PtNdSi (No. 109)
functional: r2SCAN
shear modulus μ: 43 GPa
modulus of elasticity: 115 GPa

AgAlO2 (P63/mmc)
functional: r2SCAN+U+rVV10
shear modulus μ: 63 GPa
modulus of elasticity: 170 GPa

Hf2Bi (I4/mmm)
functional: r2SCAN
shear modulus μ: 13 GPa
modulus of elasticity: 37 GPa

Np2NiIr3 (R-3m)
functional: r2SCAN
shear modulus μ: 79 GPa
modulus of elasticity: 209 GPa

Zn$_{15}$Sm$_2$Li$_2$ (No. 166)
functional: r2SCAN
shear modulus μ: 48 GPa
modulus of elasticity: 121 GPa

calcite CaCO$_3$ (No. 167)
functional: r2SCAN+rVV10
shear modulus μ: 34 GPa
modulus of elasticity: 90 GPa
experiment: shear modulus 32 GPa (calcite), Young's modulus 88.3 GPa (polycrystal, compacted powder, extrapolated to zero porosity, four-point beam bending)

TiMn$_2$Se$_4$ (No. 8)
functional: r2SCAN
shear modulus μ: 28 GPa
modulus of elasticity: 71 GPa

Ba(ClO3)2·H2O (C2/c)
functional: r2SCAN+rVV10
shear modulus μ: 17 GPa
modulus of elasticity: 44 GPa

WSiO$_5$ (No. 62)
functional: r2SCAN
shear modulus μ: 72 GPa
modulus of elasticity: 188 GPa

PdLaSb (No. 194)
functional: r2SCAN
shear modulus μ: 33 GPa
modulus of elasticity: 88 GPa

BaSn$_2$O$_4$H$_2$ (No. 11)
functional: r2SCAN+rVV10
shear modulus μ: 13 GPa
modulus of elasticity: 35 GPa

Al$_4$Ni$_2$Sc$_3$ (No. 63)
functional: r2SCAN
shear modulus μ: 82 GPa
modulus of elasticity: 199 GPa